[r²SCAN-D4//ωB97X-D3(BJ)] gas-phase ion-pair formation e⁻ + NiCl2(py) → NiCl(py)⁺ + Cl⁻ + e⁻, py: pyridine (remark: not checked against measurements): minimum energy thermochemically required for the reaction at 0 K = 7.18 eV
[r²SCAN] hcp-Ru(11-20) slab with one C atom adsorbed per supercell, in-plane cell area 80 Å²: mean Ru-C bond length between added atoms and substrate = 2.03 Å
[HSE06 at r²SCAN's lattice] monoclinic HfO2 (No. 14), Si_Hf-V_Hf pair, charge -4, C1 symmetry, local vibrational mode: the highest of 3 (remark: its lab check passed, but had no case like this): harmonic frequency = 1113 cm⁻¹
[HSE] anatase TiO2 (I41/amd), Ge on Ti's site, in its lowest form at each charge (remark: the supercell may bias an open shell's anisotropy; not checked against measurements): slope of defect formation energy vs. (001) biaxial tensile strain, charge state +1, Fermi level at VBM = 36 meV/%, strain derivative of the defect formation energy for uniaxial stress along [100] (tensile strain positive), charge state +1, EF at the VBM, minimum over defect orientations = -3 meV/%, upper limit over orientations of the formation energy vs. tensile strain slope, uniaxial stress along [100], charge +1, Fermi energy at the valence band edge = 32 meV/%
[ωB97X-D3(BJ)] gaseous RuI(CO)⁺, triplet, cation of: carbonyliodoruthenium: net atomic charge of ruthenium in the Hirshfeld scheme = 0.69 e, net atomic charge of iodine in the Hirshfeld scheme = 0.18 e, carbonyl ligand Hirshfeld charge q(CO) = 0.12 e, Hirshfeld spin on Ru = 1.74, Hirshfeld spin on I = 0.28, Hirshfeld spin density on the CO ligand = -0.02
[transition-state theory on ωB97M-V//r²SCAN+rVV10] SiOCH model surface of methylated a-SiO2 (2.8 Si-CH3/nm², 1.4 OH/nm²), reaction O-H* + HfCp2Me2 → O-Hf(C5H5)2Me* + CH4 (HfCp2Me2 = bis(cyclopentadienyl)dimethylhafnium), 1.45 nm² periodic slab, gas held at 10 Pa (remark: r2SCAN+rVV10 missed its lab check on sticking probabilities; one patch of a glass that a learned potential made; the slab may have a lower form): Arrhenius activation energy of the surface reaction starting from the adsorbed state at 250 °C = 0.41 eV, log10 of the first-order rate constant for reaction of the adsorbed species, in s⁻¹, at 250 °C = 7.1, base-10 logarithm of the reverse rate coefficient in s⁻¹ at 250 °C = -14.2, decadic logarithm of the reaction probability per incident molecule at 250 °C = -4.0
[r²SCAN+rVV10] a free-standing (11-20) film of 2 cation layers cut from α (corundum, R-3c) Al2O3, indexed on a 4.8 × 4.8 × 13.0 Å cell, bare (remark: not checked against measurements; it may have no barrier to the lower form; only metastable): layer-averaged cation Bader charge (cation layer 1 from the surface, mean of top and bottom) = 2.50 e
[B3LYP-D4/C-PCM] transition state in the aqueous cleavage of the Si-O bond of Si(CH3)3-OH (a cluster model of a low-k organosilicate) by HF, 3 further explicit waters, etchant at 1 mol/L, direct path with no adduct; at this point: Si-F forms and Si-O breaks: silicon–oxygen separation along the bond to the leaving group = 1.810 Å, imaginary frequency magnitude = 49 cm⁻¹, d(Si–F) of the forming bond = 2.988 Å, angle between the forming bond and the leaving-group bond = 177 degrees
[scalar-relativistic r²SCAN] free pair of neutral carbon and nitrogen atoms, for the lowest state found, signed by the polarity of the nitrogen end: μ at 0.6 Å separation = -1.17 D, μ at 0.7 Å separation = -2.29 D, μ at 0.8 Å separation = -2.25 D, μ at 0.9 Å separation = -2.04 D, μ at 1 Å separation = -1.79 D
[RPBE] a single Mo adatom at a close-packed step, with Ge in every second site of its edge, of Mo(110) (remark: the same calculation in r2SCAN+rVV10 missed its lab check on metal adatoms; the adatom is metastable, as it's lower once it enters or rearranges the surface; the added element's arrangement is assumed): adsorption energy at the base of the step, with respect to an isolated atom (negative means binding) = -4.940 eV
[RPBE//PBE0-D3(BJ)] the gas-phase reaction Ir(acac)3 → Ir(acac)2(CH3) + CH3C(O)CHCO, acac: acetylacetonate (remark: not checked against measurements): ΔrH(298 K) = 140.5 kJ mol⁻¹
[HSE] 4H-SiC (P63mc), P on Si's site next to interstitial C, 4H polytype, charge +1, spin 1, on the hexagonal site of Si, about Cs symmetry, nucleus: C with 1 C at 1.36 Å, 1 P at 1.70 Å and 1 Si at 1.82 Å, part of the defect, 1.36 Å from the atom with the most spin: ¹³C Fermi contact term a = 20.7 MHz, dipolar ¹³C hyperfine coupling constant T (A∥ = a_iso + 2T) = 24.4 MHz, integrated spin magnetization in the atom's Voronoi volume = 0.609 electrons, site-projected net spin of s character (PAW sphere) = 0.016 electrons, net p-electron spin within the atom's projector augmented-wave sphere = 0.301 electrons
[optB88-vdW//rev-vdW-DF2] cyclo[CH2CH2CH2CH2CH2CH]* → cyclo[CH2CH2CH2CH2CHCH]* + H* on Si-terminated tetragonal MoSi2(112) (remark: the same calculation in rev-vdW-DF2 missed its lab check): Ea from the adsorbed reactant = 1.80 eV
[r²SCAN] amorphous InGaZnO4 of low density (4.75 g/cm³), O atom (bonded to 1 In, 1 Ga and 1 Zn; 2.41 Å from the defect) at an O vacancy (charge +2; the missing O was bonded to 1 In and 2 Ga; nearest metals Ga at 1.9 Å, Ga at 2.0 Å, In at 2.4 Å, Ga at 3.3 Å and Ga at 3.5 Å) (remark: such values missed their lab check; a learned potential made the glass): NQCC C_Q for ¹⁷O = 4.21 MHz, quadrupolar asymmetry parameter ηQ = 0.19
[r²SCAN+rVV10] Sm-substituted Pbca HfO2 (antipolar orthorhombic), Sm/(all cations) = 18.8%, compensating O vacancy site fraction = 4.69%, fully relaxed Hf26Sm6O61 supercell, one special quasi-random structure (remark: a more distorted form of the stress-free antipolar phase is lower): average Bader charge of Sm = 2.20 e, average Bader charge of Hf = 2.71 e, average Bader charge of O = -1.37 e
[r²SCAN-D4/SMD//B3LYP-D4] reaction of Si(OH)3(OSiF(OH)2) with H2O in water to yield SiF(OH)3 and Si(OH)4, non-ionized species at 1 mol·L⁻¹ in pure water, solvent not modeled explicitly (remark: checked against only a few measurements): G(products) − G(reactants) at 25 °C = 1.5 kJ mol⁻¹
[HSE06-D3(BJ)//r²SCAN+rVV10] hydroxylated monoclinic ZrO2(-111) with 4.5 bridging OH nm⁻², MoO2Cl2 adsorbed on a full inhibitor layer of (dimethylamino)trimethylsilane (bound by SiMe3(NMe2) + H* → SiC3H9* + C2H7N; 3.0 per nm²), in-plane cell area 1.33 nm² (remark: not checked against measurements): adsorption energy of the intact molecule, negative when bound = -0.41 eV
[HSE] interstitial H in amorphous In-Ga-Zn oxide (In:Ga:Zn = 2:1:1), mean over 5 sites with 2 In around the site (remark: a learned potential made the glass; not checked against measurements; in r2SCAN it would probably ionise first at some sites): lowest Em for one H jump from metal to metal, charge -1 = 0.67 eV
[ωB97M-V/SMD//B3LYP-D4] the third transition state in the aqueous cleavage of the Si-N bond of Si(NH2)2(OH)-NHSiH3 (a cluster model of silicon nitride) by water (helped by acetic acid), 3 further explicit waters, etchant at 1 mol/L, associative path; at this point: 2 H transfers: Wiberg bond index of the Si–N bond to the leaving group = 0.76, IAO charge on the central Si atom = 1.77 e, IAO atomic charge on the departing N atom = -1.18 e
[DD-PBE0 on HSE06 geometries] zincblende SiGe, V_Ge-V_Si pair, an ordered alloy, charge -1, spin 1/2, about C1 symmetry, nucleus: Si with 4 Ge at 2.39 to 2.42 Å, 2.39 Å from the atom with the most spin (remark: the ground state is unsure; sensitive to the k-mesh): integrated spin magnetization in the atom's Voronoi volume = 0.039 electrons
[r²SCAN with HSE06 band edges] orthorhombic ZrHfO4 (No. 65), Ti_i (remark: a lower state may be missing; the carriers may be the host's own; a charge may not be stable): lowest stable charge state = -2 e
[LAK on r²SCAN geometries] a-InGaZnO (In:Ga:Zn = 10:1:1), Zn atom (bonded to 4 O; 2.20 Å from the defect) at an O vacancy holding two H (charge +2; as one H on metal and a hydroxyl; the missing O was bonded to 2 In, 1 Ga and 1 Zn; nearest metals In at 2.1 Å, Zn at 2.2 Å, In at 2.2 Å, Ga at 2.4 Å and Ga at 3.7 Å) (remark: such values missed their lab check; a learned potential made the glass): ⁶⁷Zn NMR quadrupolar coupling parameter C_Q = 33.1 MHz
[GGA-PBEsol] w-AlN with 6.25% Zr and 2.08% compensating vacancies on the cation sublattice, (0001) thin film under -3% biaxial strain, one quasirandom Al44Zr3N48 supercell (remark: not checked against measurements): open-circuit LA velocity along c, vL^D = 10.15 km s⁻¹
[HSE06-D3(BJ)//r²SCAN+rVV10] H/Si(001)-(2×1), H-covered everywhere but the reaction site, reaction SiHCl(g) → SiHCl* (addition to dangling bonds; the Si atom bridges the two sites) at the two atoms of one dimer (bare Si and bare Si), in-plane supercell area 2.36 nm² (remark: not checked against measurements; one of the step's bonds has already formed): ΔE_ads before reaction (negative if bound) = -2.20 eV
[DLPNO-CCSD(T)/CBS//B3LYP-D4 plus ωB97M-V/SMD solvation] NH2OH + SiH(SiH3)3 → Si(ONH2)(SiH3)3 + H2 (in water), non-ionized species at 1 mol·L⁻¹ in pure water, solvent not modeled explicitly (remark: checked against only a few measurements): G(products) − G(reactants) at 25 °C = -29.8 kJ mol⁻¹
[TASK on r²SCAN geometries] 4H-SiC (P63mc) with In on 2.78% of the C sites (1.3×10²¹ cm⁻³), periodic array of neutral dopants, site beside 4 Si (hexagonal), at the undoped r2SCAN lattice, site symmetry 3m, no spin-orbit coupling (remark: not checked against measurements; another form is close in energy, and other methods may prefer it): minority-spin energy shift of the lowest split CBM component (doped minus undoped) = -0.026 eV, spectral weight of the lowest minority-spin CBM-derived level = 79 %, doping-induced conduction-band-edge shift ΔEc for the second-lowest split component (minority spin) = 0.224 eV, minority-spin spectral weight of the second-lowest CBM sublevel = 8 %
[r²SCAN + Boltzmann transport with a constant relaxation time] hexagonal Ni7Lu3B2 (No. 194), geometry optimized at the r²SCAN level (remark: this method missed its lab check on Hall coefficients for a constant mean free path): normal Hall coefficient at 295 K (low field along a, negative for n-type conduction) = -3.07 ×10⁻¹⁰ m³/C, ordinary Hall coefficient R0 in the low-field limit (T = 295 K, H ∥ c, negative for electrons) = -1.15 ×10⁻¹⁰ m³/C, direction-averaged initial slope dρ_H/dB of the ordinary Hall resistivity at 295 K (negative if electron-like) = -2.43 ×10⁻¹⁰ m³/C
[RPBE on rescaled rev-vdW-DF2 geometries] Ge in place of one Cu atom 5.4 Å below the Cu(100) surface (remark: the same calculation in rev-vdW-DF2 missed its lab check on pure metals): E_sub (Ge replacing Cu, solid Ge and Cu as references) = 0.00 eV
[HSE06 (partly with r²SCAN force constants) + T-matrix and Boltzmann transport] β-Ga2O3, Nb_Ga, octahedrally coordinated Ga site, q = +2, defect density 1e20 cm⁻³, without phonon-carrier scattering, orientation-averaged (remark: the same calculation in r2SCAN missed its lab check on dopants that give free carriers; the defect's scattering is probably a little low): κph at T = 200 K = 20.4 W m⁻¹ K⁻¹, κph at T = 400 K = 10.1 W m⁻¹ K⁻¹, κph at T = 600 K = 6.90 W m⁻¹ K⁻¹
[rev-vdW-DF2] transition state for diffusion of N into the Si-terminated MnP-type RhSi(011) surface, axes b < a < c, 1.3 N atoms/nm², between its most stable site on the surface and that up to 2.15 Å deep: height of the nitrogen atom over the uppermost atoms of the pristine surface = -0.95 Å, d_min(N–Si) = 1.71 Å, d_min(N–Rh) = 2.07 Å, atoms-in-molecules (AIM) charge of nitrogen = -1.89 e
[HSE06 on r²SCAN geometries] a-InGaZnO (In:Ga:Zn = 3:1:2), O atom (bonded to 2 In, 1 Ga and 1 Zn; 3.04 Å from the defect) at interstitial H (charge -1; as H on metal; nearest metals Zn at 1.8 Å, In at 1.8 Å, Ga at 2.3 Å, Zn at 2.6 Å and In at 3.5 Å) (remark: such values missed their lab check; a learned potential made the glass; usually not the lowest form at this charge): NQCC C_Q for ¹⁷O = 2.18 MHz
[r²SCAN + T-matrix and Boltzmann transport] zincblende AlAs, Ni_i, charge state 0, 1×10²⁰ defects per cm³ (remark: this method missed its lab check): average rate of phonon scattering by defects at 0.5 THz from bond-stiffness changes alone = 0.0057 ns⁻¹, average rate of phonon scattering by defects at 1 THz from bond-stiffness changes alone = 0.12 ns⁻¹, average rate of phonon scattering by defects at 1.5 THz from bond-stiffness changes alone = 0.95 ns⁻¹, average rate of phonon scattering by defects at 2 THz from bond-stiffness changes alone = 7.9 ns⁻¹, average rate of phonon scattering by defects at 3 THz from bond-stiffness changes alone = 56 ns⁻¹, average rate of phonon scattering by defects at 4 THz from bond-stiffness changes alone = 43 ns⁻¹